Calculated properties

Compound, Space group, Method, Magnetic moment [μB per atom]
Zr2Fe3Ga, P6_3/mmc, WC, 0.60